Calculated properties

PET-OMAD-S (machine-learned potential) run on La2YSbP in Pmc21 finished: polycrystalline shear wave velocity = 2.053 km/s, Debye temperature from elastic constants = 226.2 K
SevenNet-0 (machine-learned potential) run on Zr₄Nb₂Fe₃Zn₃ in C2/m finished: heat of formation = -0.19 eV per atom
PET-OMat-S (machine-learned potential) run on MoW₃Si₄Ge₄ in Immm finished: G_Hill = 138.0 GPa, Hill-averaged Young's modulus = 331.7 GPa, ω_max(Γ) of the simulation cell = 372.1 1/cm, energy relative to the composition-weighted average of MoSiGe and WSiGe in their Cmmm forms = 0.310 meV per atom, ν_VRH = 0.202, longitudinal wave velocity of the polycrystalline aggregate = 6.073 km/s
HSE06 run on Sr3Cd2P4 in C2/m, (010) surface, 4.3 Å film finished: EA = 2.42 eV